Co1 Ga4 Ru2 Sc1 (R-3m), Fe(Co), 1 in 4 / r²SCAN / a-axis lattice constant 4.251 angstrom / unit-cell parameter c 21.59 angstrom / mean distance between the dopant and its 8 nearest neighbours 2.521 angstrom / relative change in mean atomic volume -0.079 %
Ir1 La2 Ni3 Sn4 (C222), Ga(Sn) (site 2 of 3), 1 in 12 / PBEsol / a-axis lattice constant 6.235 angstrom / length of lattice vector b 6.238 angstrom / unit-cell parameter c 10.26 angstrom / mean distance between the dopant and its 4 nearest neighbours 2.458 angstrom / relative change in mean atomic volume -1.144 %
Co3 Pt1 Sc2 (R-3m), Zn(Co), 16.7% Zn / PBEsol / a-axis lattice constant 4.847 angstrom / unit-cell parameter c 12.69 angstrom / mean distance between the dopant and its 12 nearest neighbours 2.712 angstrom / relative change in mean atomic volume 1.963 %
In1 Li2 Mg1 (Fm-3m), Ni(Li), 1 in 16 / r²SCAN / a-axis lattice constant 6.622 angstrom / mean distance between the dopant and its 8 nearest neighbours 2.745 angstrom / relative change in mean atomic volume -2.301 %
δ-Pd2Al3 (P-3m1), Zr(Al) (6-fold site), 11.1% Zr / r²SCAN / a-axis lattice constant 4.321 angstrom / unit-cell parameter c 5.148 angstrom / mean distance between the dopant and its 6 nearest neighbours 2.684 angstrom / relative change in mean atomic volume 4.706 %
Ge5 Mo2 Ti4 (C2/c), As(Ge) (next to 2 Ge, 4 Mo and 5 Ti), 1 in 20 / r²SCAN / a-axis lattice constant 9.443 angstrom / length of lattice vector b 16.81 angstrom / unit-cell parameter c 5.191 angstrom / mean distance between the dopant and its 11 nearest neighbours 2.792 angstrom / relative change in mean atomic volume -0.035 %
C2 Ga1 Hf4 Te1 (Amm2) / r²SCAN / a-axis lattice constant 13.51 angstrom / length of lattice vector b 3.387 angstrom / unit-cell parameter c 5.876 angstrom / theoretical density 11.56 g cm⁻³ / nearest-neighbor distance averaged over all atoms 2.453 angstrom / mean Ga–neighbor distance (6 nearest neighbors) 2.939 angstrom
Nb5 Ru3 (P4/mmm) / r²SCAN / a-axis lattice constant 3.182 angstrom / unit-cell parameter c 12.92 angstrom / theoretical density 9.746 g cm⁻³ / nearest-neighbor distance averaged over all atoms 2.744 angstrom / minimum interatomic distance 2.734 angstrom
As3 In6 P2 Sb1 (Pmm2) / r²SCAN / a-axis lattice constant 4.317 angstrom / length of lattice vector b 13.01 angstrom / unit-cell parameter c 6.110 angstrom
CuAu-ordered CuAlSe2 (P-4m2), Pb substituting for Cu, 1 in 8 / r2SCAN+D3(BJ) / a-axis lattice constant 3.903 angstrom / unit-cell parameter c 6.194 angstrom / mean distance between the dopant and its 8 nearest neighbours 3.162 angstrom / relative change in mean atomic volume 11.38 %
sodium acid fluoride (Pnnm), Cd(Na), 1 in 8 / r²SCAN / a-axis lattice constant 4.723 angstrom / length of lattice vector b 5.567 angstrom / unit-cell parameter c 3.422 angstrom / mean distance between the dopant and its 6 nearest neighbours 2.548 angstrom / relative change in mean atomic volume 4.868 %
Al8 Mo3 (C2/m), Ag(Al) (site 4 of 4), 1 in 24 / r²SCAN / a-axis lattice constant 9.171 angstrom / length of lattice vector b 3.672 angstrom / unit-cell parameter c 10.01 angstrom / mean distance between the dopant and its 12 nearest neighbours 2.787 angstrom / relative change in mean atomic volume 0.612 %